crystal	system	functional	remark	core-level O 1s binding energy (from the Fermi level, calibrated to one measured line) [eV]
bare Mo(110)	O atom (in Cl3MoO; bonded to Mo) of the adsorbed product of the step MoOCl4 → MoOCl3* + Cl*, coverage 0.89 per nm²	PBEsol ΔSCF on r²SCAN+rVV10 geometries	its lab check passed, but had no case like this; the product may have lower forms	529.73